intermetallic Mo4Rh5Zn (P4/mmm, no. 123), (1 1 0) surface plane, 5.8-Å-thick slab by PET-MAD-S 1.6 (machine-learned potential) => surface energy 2.93 J/m2